At the PBEsol on HSE06 geometries level, Cd_Ga-Cd_Ga in GaN (charge -1, spin 1/2, about Cs symmetry, nucleus: Ga with 4 N at 1.92 to 1.96 Å, 4.59 Å from the atom with the most spin, mean of 2 alike) shows a ⁶⁹Ga quadrupolar coupling constant CQ of -8.48 MHz and an atomic spin population (Voronoi partitioning) of 0.001 electrons.